Simulation summary

CsRbHgGeSe4 in I-4 / DFT (PBEsol) / V/N 32.7 Å3/atom
CuScSe₂ in I4̄2d, no. 122 / B1WC / V/N 23.6 Å3/atom